Calculated properties

At the r²SCAN level, the neutral oxygen vacancy (4-fold site) in Rb2SnO2 in P2_12_12_1 (40-atom cell, from the pure elements) shows a formation energy of 4.07 eV. At the PET-OMat-S+D3(BJ) (machine-learned potential) level, a sheet of ZrSnS4 in P2/m (2 layers) shows a cleavage energy of 0.38 J/m². According to GGA-PBEsol, the neutral tellurium vacancy in β-GeTe (32-atom cell, Ge-rich) has a formation energy of 2.22 eV. According to rVV10, a (001) surface slab of Co (about 10 Å thick, with Ir for the outermost Co) (remark: doubtful) has a net magnetic moment of 1.00 μB per atom.